Calculated properties

crystal & method & remark & E_segr vs the solute in its ground-state site in bulk Rh (<0 = bound) [eV] \\
\hline
GB diffusion of Zn in the Σ5 (310)[001] symmetric tilt GB of fcc Rh & RPBE & the same calculation in r2SCAN missed its lab check & -0.14 \\